Relaxed structures from a DFT study of an Al vacancy near the interface of pseudomorphic Al0.5Ga0.5N on GaN(0001)

They can include metastable forms and reference structures, such as a clean host or a free molecule. Learned potentials proposed many of the starting structures, and made any amorphous part.

A periodic cell (Al79Ga240N320, charge -2, net moment 1 μB), relaxed in HSE06:
639
Lattice="12.7344 11.0283 0 -12.7344 11.0283 0 0 0 25.6158" pbc="T T T"
N 0.004 1.84 0.731
N -4.777 4.596 0.686
N -1.588 4.599 0.732
N 1.591 4.594 0.688
N 4.774 4.581 0.744
N -6.369 7.35 0.686
N -3.184 7.351 0.731
N -0.007 7.351 0.688
N 3.17 7.359 0.744
N -11.14 10.11 0.731
N -7.961 10.105 0.687
N -4.774 10.105 0.732
N -1.595 10.102 0.688
N 1.588 10.114 0.734
N 4.756 10.127 0.689
N 7.965 10.119 0.729
N 11.142 10.111 0.687
N -3.183 12.85 0.692
N -9.554 12.859 0.688
N -6.365 12.86 0.734
N -0.003 12.869 0.732
N 3.17 12.878 0.692
N 6.367 12.871 0.727
N 9.554 12.873 0.69
N -4.771 15.599 0.689
N -1.591 15.624 0.728
N 1.586 15.628 0.687
N 4.776 15.627 0.731
N -3.174 18.384 0.73
N 0.004 18.383 0.69
N 3.188 18.382 0.732
N 6.347 7.342 0.904
Ga -3.187 3.673 1.336
Ga 0.007 3.679 1.349
Ga 3.18 3.671 1.342
Ga -4.781 6.428 1.336
Ga 1.587 6.432 1.342
Ga 4.799 6.448 1.347
Ga -9.548 9.193 1.35
Ga -6.373 9.186 1.337
Ga -0.002 9.187 1.338
Ga 6.357 9.154 1.282
Ga 9.54 9.186 1.337
Ga -7.963 11.944 1.337
Ga -1.596 11.941 1.339
Ga 4.768 11.945 1.331
Ga 7.961 11.941 1.339
Ga 11.135 11.942 1.333
Ga -3.192 14.701 1.332
Ga -0.003 14.712 1.345
Ga 3.173 14.707 1.337
Ga 6.371 14.702 1.344
Ga -4.813 17.473 1.282
Ga -1.599 17.469 1.339
Ga 1.583 17.463 1.337
Ga 4.78 17.463 1.35
Ga -0.012 20.216 1.334
Ga -1.587 6.436 1.352
Ga -3.179 9.191 1.351
Ga 3.198 9.2 1.354
Ga -11.139 11.948 1.35
Ga -4.771 11.948 1.351
Ga 1.594 11.953 1.351
Ga -6.352 14.713 1.354
N -3.185 3.68 3.301
N 0 3.677 3.309
N 3.175 3.666 3.305
N -4.779 6.433 3.3
N -1.594 6.435 3.31
N 1.579 6.43 3.306
N 4.742 6.414 3.34
N -9.549 9.191 3.309
N -6.37 9.188 3.301
N -3.183 9.19 3.31
N -0.004 9.188 3.303
N 3.18 9.193 3.316
N 6.362 9.221 3.312
N 9.553 9.193 3.308
N -11.143 11.945 3.309
N -7.962 11.943 3.302
N -4.775 11.944 3.311
N -1.593 11.941 3.303
N 11.141 11.948 3.3
N 1.59 11.95 3.311
N 4.767 11.957 3.301
N 7.963 11.958 3.306
N -6.367 14.7 3.316
N -3.181 14.693 3.302
N 0.002 14.705 3.307
N 3.179 14.709 3.302
N 6.368 14.709 3.306
N -4.753 17.443 3.312
N -1.583 17.461 3.306
N 1.592 17.462 3.302
N 4.777 17.464 3.309
N -0.002 20.219 3.301
Ga -0.003 1.836 3.931
Ga -4.776 4.595 3.934
Ga -1.593 4.595 3.932
Ga 1.593 4.595 3.937
Ga 4.77 4.593 3.938
Ga -6.368 7.352 3.936
Ga -3.187 7.351 3.933
Ga -0.002 7.353 3.938
Ga 3.179 7.35 3.938
Ga 6.369 7.354 3.853
Ga -11.147 10.107 3.931
Ga -7.959 10.109 3.936
Ga -4.778 10.108 3.933
Ga -1.591 10.108 3.937
Ga 1.592 10.109 3.932
Ga 4.782 10.113 3.93
Ga 7.951 10.109 3.921
Ga 11.136 10.107 3.93
Ga -9.552 12.863 3.937
Ga -6.369 12.867 3.933
Ga -3.182 12.866 3.935
Ga -0.002 12.867 3.931
Ga 3.183 12.87 3.933
Ga 6.366 12.864 3.926
Ga 9.549 12.867 3.93
Ga -4.771 15.628 3.931
Ga -1.596 15.625 3.926
Ga 1.589 15.626 3.934
Ga 4.774 15.622 3.93
Ga -3.189 18.376 3.921
Ga -0.003 18.381 3.931
Ga 3.182 18.38 3.932
N -0.001 1.838 5.895
N -4.777 4.596 5.896
N -1.593 4.596 5.895
N 1.59 4.594 5.899
N 4.772 4.586 5.904
N -6.368 7.352 5.897
N -3.186 7.351 5.896
N -0.004 7.352 5.899
N 3.174 7.355 5.904
N 6.365 7.352 5.868
N -11.143 10.108 5.895
N -7.96 10.107 5.897
N -4.777 10.106 5.896
N -1.594 10.108 5.898
N 1.586 10.111 5.897
N 4.768 10.114 5.9
N 7.962 10.114 5.895
N 11.144 10.111 5.895
N -9.553 12.863 5.899
N -6.369 12.861 5.897
N -3.184 12.863 5.898
N -0.003 12.867 5.895
N 3.181 12.87 5.897
N 6.365 12.869 5.893
N 9.551 12.869 5.895
N -4.776 15.616 5.9
N -1.593 15.623 5.893
N 1.59 15.625 5.896
N 4.774 15.624 5.894
N -3.18 18.383 5.895
N 0.001 18.381 5.896
N 3.183 18.38 5.895
Ga -3.185 3.676 6.524
Ga -0.001 3.675 6.525
Ga 3.183 3.675 6.527
Ga -4.777 6.432 6.526
Ga -1.594 6.433 6.526
Ga 1.591 6.434 6.527
Ga 4.781 6.437 6.504
Ga -9.553 9.19 6.525
Ga -6.368 9.19 6.526
Ga -3.185 9.189 6.526
Ga -0.001 9.19 6.526
Ga 3.182 9.192 6.524
Ga 6.366 9.183 6.501
Ga 9.548 9.19 6.518
Ga -11.145 11.946 6.525
Ga -7.96 11.947 6.526
Ga -4.777 11.946 6.525
Ga -1.593 11.947 6.525
Ga 1.59 11.948 6.524
Ga 4.774 11.947 6.522
Ga 7.957 11.946 6.52
Ga 11.141 11.947 6.522
Ga -6.367 14.703 6.524
Ga -3.185 14.705 6.522
Ga -0.004 14.705 6.523
Ga 3.182 14.705 6.524
Ga 6.365 14.703 6.523
Ga -4.783 17.466 6.501
Ga -1.596 17.462 6.52
Ga 1.59 17.462 6.524
Ga 4.773 17.461 6.525
Ga -0.003 20.218 6.522
N -3.185 3.677 8.484
N -0.003 3.675 8.488
N 3.18 3.674 8.487
N -4.777 6.434 8.486
N -1.595 6.433 8.489
N 1.588 6.432 8.488
N 4.773 6.433 8.478
N -9.552 9.19 8.488
N -6.369 9.19 8.486
N -3.186 9.189 8.489
N -0.002 9.19 8.487
N 3.18 9.191 8.488
N 6.366 9.19 8.473
N 9.55 9.191 8.484
N -11.145 11.946 8.488
N -7.961 11.946 8.486
N -4.777 11.945 8.488
N -1.593 11.946 8.485
N 1.59 11.948 8.487
N 7.957 11.95 8.485
N 11.141 11.948 8.483
N 4.774 11.95 8.484
N -6.369 14.701 8.488
N -3.183 14.703 8.484
N -0.001 14.704 8.486
N 3.182 14.706 8.485
N 6.365 14.706 8.486
N -4.777 17.461 8.474
N -1.592 17.46 8.485
N 1.591 17.462 8.485
N 4.774 17.462 8.488
N -0.001 20.219 8.484
Ga -0.003 1.837 9.117
Ga -4.776 4.595 9.115
Ga -1.595 4.594 9.118
Ga 1.591 4.595 9.116
Ga 4.773 4.597 9.111
Ga -6.368 7.352 9.117
Ga -3.186 7.351 9.12
Ga 0 7.352 9.116
Ga 3.183 7.351 9.111
Ga 6.367 7.353 9.102
Ga -11.146 10.108 9.117
Ga -7.96 10.109 9.116
Ga -4.778 10.108 9.119
Ga -1.592 10.11 9.116
Ga 1.59 10.109 9.117
Ga 4.777 10.109 9.107
Ga 7.954 10.107 9.108
Ga 11.141 10.109 9.112
Ga -9.552 12.866 9.116
Ga -6.37 12.866 9.118
Ga -3.184 12.867 9.114
Ga -0.003 12.866 9.117
Ga 3.184 12.867 9.114
Ga 6.365 12.866 9.115
Ga 9.55 12.866 9.113
Ga -4.776 15.627 9.107
Ga -1.594 15.623 9.115
Ga 1.591 15.624 9.114
Ga 4.773 15.622 9.118
Ga -3.189 18.379 9.108
Ga -0.001 18.381 9.113
Ga 3.181 18.379 9.118
N -0.004 1.837 11.079
N -4.775 4.597 11.074
N -1.596 4.594 11.08
N 1.592 4.596 11.074
N 4.771 4.593 11.075
N -6.367 7.353 11.075
N -3.188 7.35 11.081
N 0 7.353 11.075
N 3.179 7.35 11.075
N 6.368 7.353 11.065
N -11.146 10.108 11.079
N -7.958 10.109 11.075
N -4.78 10.107 11.08
N -1.592 10.11 11.074
N 1.587 10.108 11.079
N 4.776 10.111 11.068
N 7.955 10.108 11.072
N 11.144 10.111 11.071
N -9.55 12.866 11.074
N -6.371 12.863 11.079
N -3.183 12.866 11.073
N -0.004 12.865 11.078
N 3.184 12.868 11.072
N 6.363 12.866 11.077
N 9.552 12.868 11.072
N -4.774 15.624 11.068
N -1.595 15.621 11.077
N 1.593 15.625 11.073
N 4.771 15.622 11.079
N -3.187 18.379 11.072
N 0.001 18.382 11.072
N 3.18 18.379 11.08
Ga -3.188 3.674 11.716
Ga 0 3.677 11.705
Ga 3.181 3.675 11.714
Ga -4.779 6.431 11.718
Ga -1.591 6.434 11.706
Ga 1.589 6.432 11.714
Ga 4.777 6.435 11.698
Ga -9.551 9.191 11.706
Ga -6.371 9.188 11.718
Ga -3.183 9.191 11.707
Ga -0.004 9.189 11.716
Ga 3.185 9.191 11.7
Ga 6.364 9.188 11.708
Ga 9.55 9.191 11.698
Ga -11.142 11.948 11.705
Ga -7.963 11.945 11.716
Ga -4.775 11.948 11.704
Ga -1.595 11.946 11.716
Ga 1.592 11.949 11.704
Ga 4.772 11.945 11.712
Ga 7.959 11.947 11.7
Ga 11.139 11.946 11.714
Ga -6.367 14.706 11.7
Ga -3.188 14.704 11.712
Ga 0 14.706 11.704
Ga 3.18 14.703 11.716
Ga 6.367 14.705 11.705
Ga -4.78 17.461 11.708
Ga -1.593 17.463 11.7
Ga 1.587 17.46 11.715
Ga 4.775 17.462 11.706
Ga -0.004 20.217 11.714
N -3.215 3.659 13.682
N 0.029 3.694 13.659
N 3.152 3.658 13.681
N -4.807 6.416 13.684
N 1.56 6.416 13.681
N -1.563 6.451 13.66
N 4.805 6.451 13.652
N -9.521 9.208 13.66
N -6.398 9.172 13.684
N -3.154 9.208 13.661
N -0.032 9.173 13.682
N 3.213 9.208 13.654
N 6.336 9.173 13.674
N 9.581 9.209 13.652
N -7.991 11.929 13.682
N -1.623 11.93 13.682
N 4.744 11.931 13.678
N 11.112 11.931 13.68
N -11.113 11.965 13.659
N -4.745 11.964 13.658
N 1.621 11.966 13.657
N 7.989 11.966 13.654
N -6.338 14.722 13.654
N -3.214 14.686 13.678
N 0.03 14.722 13.657
N 3.152 14.688 13.682
N 6.397 14.723 13.658
N -4.807 17.444 13.674
N 1.561 17.444 13.682
N -1.561 17.479 13.654
N 4.805 17.479 13.66
N -0.03 20.201 13.68
Ga 0.001 1.839 14.279
Al -4.778 4.594 14.267
Ga -1.59 4.596 14.28
Al 1.59 4.595 14.264
Ga 4.777 4.598 14.275
Al -6.37 7.351 14.268
Ga -3.182 7.353 14.281
Al -0.002 7.352 14.265
Ga 3.187 7.354 14.275
Al 6.366 7.352 14.259
Ga -11.142 10.111 14.28
Al -7.962 10.108 14.267
Ga -4.774 10.111 14.28
Al -1.594 10.109 14.266
Ga 1.594 10.111 14.276
Al 4.774 10.109 14.26
Ga 7.96 10.111 14.273
Al 11.14 10.109 14.261
Al -9.553 12.866 14.265
Ga -6.365 12.868 14.276
Al -3.186 12.866 14.264
Ga 0.002 12.869 14.279
Al 3.182 12.866 14.264
Ga 6.369 12.867 14.276
Al 9.548 12.865 14.263
Al -4.777 15.624 14.26
Ga -1.59 15.626 14.276
Al 1.589 15.623 14.266
Ga 4.777 15.624 14.28
Ga -3.183 18.382 14.273
Al -0.003 18.38 14.263
Ga 3.185 18.382 14.28
N 6.334 7.334 16.15
N 0.029 1.855 16.235
N -4.809 4.576 16.161
N -1.563 4.612 16.236
N 1.558 4.576 16.157
N 4.803 4.613 16.23
N -6.4 7.333 16.162
N -0.034 7.334 16.159
N -3.156 7.369 16.237
N 3.212 7.369 16.23
N -11.114 10.126 16.235
N -7.992 10.09 16.161
N -4.747 10.125 16.236
N -1.625 10.091 16.16
N 1.618 10.128 16.23
N 4.742 10.092 16.151
N 7.987 10.128 16.225
N 11.111 10.092 16.153
N -9.584 12.847 16.159
N -3.217 12.847 16.157
N 3.15 12.849 16.157
N 9.519 12.849 16.157
N -6.339 12.881 16.23
N 0.027 12.884 16.234
N 6.395 12.884 16.23
N -4.808 15.605 16.151
N -1.563 15.64 16.229
N 1.558 15.605 16.16
N 4.803 15.64 16.236
N -3.155 18.398 16.225
N -0.032 18.363 16.156
N 3.212 18.397 16.236
Ga -3.193 3.669 16.809
Al 0.006 3.679 16.803
Ga 3.174 3.672 16.804
Ga -4.785 6.427 16.809
Al -1.586 6.436 16.803
Ga 1.583 6.428 16.804
Al 4.784 6.439 16.8
Al -9.547 9.193 16.804
Ga -6.377 9.185 16.809
Al -3.178 9.194 16.804
Ga -0.009 9.186 16.807
Al 3.189 9.196 16.795
Ga 6.359 9.185 16.804
Al 9.556 9.194 16.796
Ga -7.968 11.943 16.807
Ga -1.602 11.943 16.808
Ga 4.766 11.942 16.805
Al 7.963 11.95 16.8
Ga 11.132 11.941 16.807
Al -11.138 11.95 16.803
Al -4.77 11.951 16.802
Al 1.596 11.952 16.802
Al -6.361 14.708 16.794
Ga -3.193 14.701 16.805
Al 0.003 14.709 16.804
Ga 3.172 14.699 16.809
Al 6.372 14.705 16.805
Ga -4.785 17.458 16.804
Al -1.588 17.465 16.8
Ga 1.58 17.456 16.808
Al 4.779 17.464 16.805
Ga -0.012 20.213 16.807
N 0.035 3.697 18.695
N -1.558 6.453 18.695
N 4.812 6.455 18.69
N -9.517 9.21 18.695
N -3.15 9.209 18.695
N 3.214 9.213 18.68
N 9.589 9.214 18.678
N -11.108 11.967 18.695
N -4.741 11.966 18.693
N 1.624 11.969 18.693
N 7.993 11.972 18.686
N -6.333 14.72 18.68
N 0.032 14.726 18.694
N 6.401 14.724 18.696
N -1.556 17.48 18.686
N 4.809 17.481 18.696
N -3.215 3.659 18.764
N 3.15 3.656 18.758
N -4.807 6.414 18.765
N 1.558 6.414 18.758
N -6.399 9.171 18.765
N -0.032 9.173 18.763
N 6.336 9.175 18.75
N -7.991 11.928 18.763
N -1.624 11.929 18.763
N 4.743 11.933 18.755
N 11.112 11.931 18.761
N -3.214 14.685 18.755
N 3.15 14.688 18.764
N -4.806 17.444 18.75
N 1.56 17.444 18.763
N -0.031 20.201 18.761
Ga 0.007 1.843 19.34
Al -4.782 4.589 19.338
Ga -1.583 4.599 19.34
Al 1.589 4.593 19.337
Ga 4.788 4.597 19.325
Al -6.374 7.348 19.337
Al -0.004 7.35 19.336
Ga -3.175 7.357 19.339
Ga 3.191 7.364 19.325
Al 6.371 7.356 19.346
Ga -11.137 10.113 19.339
Al -7.966 10.106 19.337
Ga -4.767 10.116 19.338
Al -1.597 10.107 19.337
Ga 1.603 10.116 19.338
Al 4.77 10.106 19.334
Ga 7.97 10.113 19.34
Al 11.133 10.105 19.337
Al -9.556 12.864 19.337
Ga -6.357 12.875 19.338
Al -3.19 12.867 19.339
Ga 0.007 12.874 19.34
Al 3.179 12.862 19.339
Ga 6.376 12.865 19.344
Al 9.542 12.861 19.338
Al -4.782 15.622 19.334
Ga -1.589 15.633 19.343
Al 1.583 15.621 19.339
Ga 4.783 15.626 19.34
Ga -3.176 18.39 19.34
Al -0.011 18.377 19.338
Ga 3.19 18.385 19.34
N -4.81 4.574 21.228
N 1.562 4.578 21.228
N -6.402 7.331 21.228
N -0.035 7.333 21.226
N 6.339 7.338 21.225
N -7.993 10.087 21.227
N -1.628 10.087 21.227
N 4.721 10.095 21.202
N 11.115 10.095 21.224
N -9.584 12.845 21.226
N -3.219 12.841 21.225
N 3.144 12.851 21.225
N 9.519 12.85 21.224
N -4.816 15.585 21.202
N 1.553 15.607 21.227
N -0.033 18.363 21.224
N 0.034 1.859 21.297
N -1.558 4.614 21.297
N 4.809 4.604 21.275
N -3.153 7.368 21.297
N 3.208 7.379 21.275
N -11.11 10.127 21.296
N -4.745 10.123 21.297
N 1.616 10.131 21.295
N 8.007 10.134 21.271
N -6.337 12.877 21.295
N 0.026 12.887 21.297
N 6.396 12.881 21.297
N -1.567 15.644 21.297
N 4.805 15.641 21.298
N -3.141 18.413 21.271
N 3.215 18.398 21.297
Al 4.797 6.446 21.809
Ga -3.192 3.666 21.871
Al 0.011 3.682 21.871
Ga 3.183 3.674 21.87
Ga -4.786 6.424 21.868
Al -1.583 6.437 21.869
Ga 1.59 6.434 21.87
Al -9.546 9.193 21.87
Ga -6.378 9.183 21.868
Al -3.177 9.192 21.869
Ga -0.008 9.186 21.869
Al 3.196 9.201 21.866
Ga 6.358 9.191 21.926
Al 9.551 9.192 21.87
Ga -7.967 11.942 21.869
Ga -1.605 11.943 21.869
Ga 4.764 11.927 21.882
Al 7.965 11.938 21.883
Ga 11.13 11.941 21.87
Al -11.136 11.951 21.869
Al -4.767 11.95 21.869
Al 1.596 11.956 21.87
Al -6.353 14.711 21.866
Ga -3.208 14.707 21.882
Al -0.003 14.713 21.873
Ga 3.168 14.698 21.87
Al 6.372 14.7 21.873
Ga -4.781 17.456 21.926
Al -1.6 17.473 21.883
Ga 1.575 17.459 21.87
Al 4.78 17.462 21.87
Ga -0.015 20.212 21.87
N 4.536 6.295 23.667
N 3.146 3.637 23.827
N -3.207 3.672 23.828
N 0.04 3.699 23.765
N -4.809 6.414 23.826
N 1.541 6.417 23.827
N -1.559 6.457 23.763
N -9.513 9.211 23.764
N -6.402 9.166 23.826
N -3.149 9.205 23.764
N -0.035 9.169 23.827
N 3.206 9.227 23.761
N 9.593 9.217 23.758
N 6.314 9.431 23.758
N -7.991 11.921 23.827
N -1.619 11.908 23.826
N 11.117 11.935 23.827
N -11.106 11.964 23.763
N -4.738 11.952 23.764
N 1.616 11.978 23.765
N 4.703 11.985 23.83
N 8.02 12.01 23.765
N -3.191 14.624 23.83
N -6.325 14.705 23.761
N 0.035 14.726 23.765
N 3.139 14.706 23.827
N 6.402 14.732 23.765
N -4.597 17.297 23.758
N -1.511 17.487 23.765
N 1.57 17.451 23.827
N 4.814 17.484 23.764
N -0.029 20.205 23.827
Ga 0.007 1.841 24.392
Ga 4.805 4.549 24.426
Al -4.779 4.59 24.4
Ga -1.581 4.602 24.393
Al 1.597 4.596 24.402
Al -6.371 7.347 24.401
Ga -3.18 7.352 24.393
Al -0.009 7.352 24.403
Ga 3.159 7.402 24.426
Ga -11.14 10.111 24.392
Al -7.962 10.105 24.402
Ga -4.77 10.106 24.394
Al -1.592 10.099 24.403
Ga 1.597 10.124 24.394
Al 4.788 10.134 24.395
Ga 7.932 10.095 24.378
Al 11.126 10.103 24.4
Al -3.177 12.841 24.406
Al -9.555 12.854 24.403
Ga -6.354 12.865 24.395
Ga -0.002 12.875 24.392
Al 3.164 12.888 24.406
Ga 6.374 12.854 24.381
Al 9.552 12.873 24.403
Al -4.75 15.623 24.395
Ga -1.603 15.639 24.381
Al 1.579 15.632 24.401
Ga 4.78 15.624 24.391
Ga -3.213 18.368 24.378
Al 0.001 18.382 24.404
Ga 3.193 18.384 24.393
